Calculations on a lone Ag adatom on stepped Rh(111) at the B step (triangular microfacet) with RPBE (remark: the same calculation in r2SCAN+rVV10 missed its lab check on barriers) yield an upper-terrace surface diffusion activation energy, hop mechanism of 0.071 eV, a ledge diffusion barrier, hopping at the foot of the step of 0.337 eV, a step-down diffusion barrier via the hopping mechanism, relative to the upper-edge site of 0.366 eV, an ESB for a descending hop (descent transition state relative to terrace transition state) of 0.309 eV, a step-down diffusion barrier via atomic exchange, relative to the upper-edge site of 0.917 eV and an Ehrlich-Schwoebel (ES) barrier, exchange mechanism, as descent saddle minus terrace saddle of 0.859 eV. Calculations on a single Pt adatom at an A step (with a square microfacet) of Al(111) with DFT-PBEsol (remark: the same calculation in r2SCAN+rVV10 missed its lab check on barriers; the adatom is metastable, as it's lower once it enters or rearranges the surface; it may sink or react before it hops) yield an upper-terrace surface diffusion activation energy, hop mechanism of 0.156 eV and a ledge diffusion barrier, hopping at the foot of the step of 0.614 eV. Calculations on a single Ir adatom at an A step (with a square microfacet) of Au(111) with DFT-PBEsol (remark: the same calculation in r2SCAN+rVV10 missed its lab check on barriers; the adatom is metastable, as it's lower once it enters or rearranges the surface) yield an upper-terrace surface diffusion activation energy, hop mechanism of 0.220 eV, a ledge diffusion barrier, hopping at the foot of the step of 0.988 eV, a step-down diffusion barrier via the hopping mechanism, relative to the upper-edge site of 0.908 eV, an ESB for a descending hop (descent transition state relative to terrace transition state) of 0.512 eV, a step-down diffusion barrier via atomic exchange, relative to the upper-edge site of 0.002 eV and an Ehrlich-Schwoebel (ES) barrier, exchange mechanism, as descent saddle minus terrace saddle of -0.394 eV.